Calculated properties

With MACE-MPA-0 (machine-learned potential), we obtain for V3Se4 in #2 (+2.25% uniaxial strain along [100], other dimensions held) a strain energy of 3.499 meV/atom and a uniaxial tensile stress (negative in compression) of 2.631 GPa.